Computed values

Within GGA-PBEsol, a (0001) film of BaSn3 (about 8 Å thick) is found to have a density of electronic states g(E) within roughly 0.2 eV on either side of the Fermi level of 0.650 states/eV per atom. Within HSE06, a (11-20)-oriented YPt₂Al surface [R-3m] (thickness t = 6.5 Å) is found to have a density of electronic states g(E) within roughly 0.2 eV on either side of the Fermi level of 0.413 states/eV per atom. Within GGA-PBEsol, a (10-10)-oriented CoAuCu₄Sn₆ surface [P-3m1] (thickness t = 7.1 Å) is found to have a density of electronic states g(E) within roughly 0.2 eV on either side of the Fermi level of 0.648 states/eV per atom. The (010) surface of Sc2ZrNiAu2Al3 [Amm2] (18.7 Å film) was studied in HSE06, where its density of electronic states g(E) within roughly 0.2 eV on either side of the Fermi level equals 0.429 states/eV per atom. Within HSE06, a (010)-oriented Ba₂IrPdIn₄ surface [Amm2] (thickness t = 11.3 Å) is found to have a density of electronic states g(E) within roughly 0.2 eV on either side of the Fermi level of 0.496 states/eV per atom. Within r²SCAN, a (11-20)-oriented Sc₂O surface [P-3m1] (thickness t = 4.8 Å) is found to have a density of electronic states g(E) within roughly 0.2 eV on either side of the Fermi level of 1.132 states/eV per atom. Within vdW-DF2, a (110)-oriented Mg₄La₂PtAg surface [Amm2] (thickness t = 7.8 Å) is found to have a density of electronic states g(E) within roughly 0.2 eV on either side of the Fermi level of 0.811 states/eV per atom. a (110)-oriented PtPd₅Ag₄ surface [P4/mmm] (thickness t = 7.9 Å) was studied in r²SCAN, where its density of electronic states g(E) within roughly 0.2 eV on either side of the Fermi level equals 0.718 states/eV per atom.